{"formula": "Sn2Pb5Si", "sg": "Pmm2", "xc": "LDA", "density of states within about 0.2 eV of the Fermi level [states/eV per atom]": 0.229}